MoO2Cl2 adsorbed on a full inhibitor layer of butylphosphonic acid (bound by BuPO3H2 + H* → PC4H10O3* + H2; 5.1 per nm²), less one molecule per cell, on Si(100)-(2×1):H with one H per dimer atom (1.18 nm² slab cell, gas phase at 10 Pa) was studied in transition-state theory on optB88-vdW//r²SCAN+rVV10 (remark: not checked against measurements; with estimated vibrations), where its log10 θ_eq of the intact molecule at 400 °C, neglecting reactions equals -6.7.

Within transition-state theory on optB88-vdW//r²SCAN+rVV10, MoOCl4 adsorbed on a full inhibitor layer of butanethiol (bound by BuSH → C4H9S* + ½ H2; 5.6 per nm²), less one molecule per cell, on bare TiN(100) (1.78 nm² cell, gas at 10 Pa) (remark: not checked against measurements; it binds more strongly between the inhibitors; rates may be too high at low temperature; the adsorbed precursor is ionized, so this holds only at about one per cell; the reference layer relaxed to a lower form; with estimated vibrations) is found to have a log10 θ_eq of the intact molecule at 400 °C, neglecting reactions of -3.6.

Pentakis(dimethylamido)tantalum adsorbed on amorphous SiO₂ with a methylated surface, used as a model of SiOCH, having 2.8 Si-CH₃ and 1.4 OH per square nanometer (1.45 nm² slab cell, gas phase at 10 Pa) was studied in transition-state theory on HSE06-D3(BJ)//r²SCAN+rVV10 (remark: not checked against measurements; one patch of a glass that a learned potential made; the slab may have a lower form), where its log10 θ_eq of the intact molecule at 250 °C, neglecting reactions equals -6.6.

Bis(ethylcyclopentadienyl)ruthenium adsorbed on amorphous Al₂O₃ surface with an OH density of 7.2 nm⁻² (1.11 nm² slab cell, gas phase at 10 Pa) was studied in transition-state theory on optB88-vdW//r²SCAN+rVV10 (remark: not checked against measurements; includes a surface proton's move; one patch of a glass that a learned potential made; the slab has a lower form), where its log10 θ_eq of the intact molecule at 250 °C, neglecting reactions equals -1.9.